DFT results

Q: What does HSE06 give for N on O's site in bixbyite In2O3 (space group Ia-3) (charge +2, spin 1/2, about C1 symmetry, nucleus: In with 5 O at 2.09 to 2.19 Å, 3.45 Å from the atom with the most spin) (remark: the isotropic part lacks core polarization)?
A: The isotropic ¹¹⁵In hyperfine coupling a is -16.1 MHz and the axial ¹¹⁵In hyperfine coupling b (A∥ = a + 2b) is 0.96 MHz.